compound  space group  functional  electronic density of states near the Fermi level (within about 0.4 eV) [states/eV per atom]
L12 TiIr$_3$  Pm$\bar{3}$m  optB86b-vdW  0.741